Computed values

r2SCAN+rVV10 gives AsGeSe (space group C2/m, monoclinic) a net magnetization of 0.00 μB/atom.
HSE06+D3 gives F2GaH (space group P4/nmm, tetragonal) a net magnetization of 0.00 μB/atom.
PBEsol gives AsBa8Pt3 (space group P-3m1, trigonal) a net magnetization of 0.00 μB/atom.
r²SCAN predicts that F2ORbSc (space group P4/mmm, tetragonal) has a net magnetization of 0.00 μB/atom.